DFT-PBEsol gives vanadium diphosphide in C2/m a mean distance from the V site to its 11 nearest neighbours of 2.585 Å.